Calculated properties

formula & space group & case & functional & remark & defect formation energy [eV] \\
\hline
Ge$_3$N$_4$ & I$\bar{4}$3d & neutral germanium self-interstitial, 28-atom cell, N-rich growth conditions & rev-vdW-DF2 & doubtful: it includes the strain energy of another functional's geometry & 8.09 \\
ordered CsCl$_{0.5}$Br$_{0.5}$ & P4/mmm & neutral chlorine-on-bromine antisite defect, 32-atom simulation cell, with respect to the elemental phases & r²SCAN & - & -0.25 \\